First-principles data

compound & symmetry & system & functional & remark & theoretical band gap [eV] & experiment \\
\hline
Rb2ScSbSe4 & No. 10 & - & DD-r²SCANH & - & 2.05 & - \\
InGaAl8As4Sb6 & Pm & - & hybrid DFT (HSE06) & - & 0.67 & - \\
Ti3Co2PtSi3 & No. 8 & +2% uniaxial strain along [001] & DFT-PBEsol & - & 0.00 & - \\
C2H4N4 & P21/c & - & HSEsol & - & 6.10 & - \\
ordered Y3Sc0.5In0.5N4 & No. 10 & - & DFT (LDA) & - & 0.37 & - \\
3R-MoS2 & - & +1.5% shear strain between [1-100] and [0001] & HSE06+D3 & - & 1.58 & - \\
ScIrAl & No. 189 & - & HISS & - & 0.00 & - \\
GdIn4 & No. 11 & - & HSEsol & - & 0.00 & - \\
VIrGe & No. 111 & - & BLYP & - & 0.00 & - \\
C10H12N2 & P-1 & - & HSE06+D3(BJ) & - & 3.83 & - \\
ordered Cd0.25Hg0.25Zn0.5Te & No. 6 & -2.4% biaxial strain in the (001) plane & r²SCANh & - & 1.42 & - \\
ZnPd2In & No. 194 & - & GAM & - & 0.00 & - \\
C10H6N4O4 & No. 69 & at 1.5 GPa & HSE03 & - & 2.59 & - \\
PbSrTi2O6 & No. 123 & on the lattice of BaSrTi2O6 & mBJ & doubtful: the k-points may have missed a band edge, or a crossing of bands & 2.68 & Pb0.5Sr0.5TiO3 (alloy): optical gap = 3.55 eV (film) \\
AgCd5 & I4/mcm & - & TM & - & 0.00 & - \\
ordered InSb2O4Br0.5Cl0.5 & No. 139 & - & evGW@r²SCAN & - & 2.12 & - \\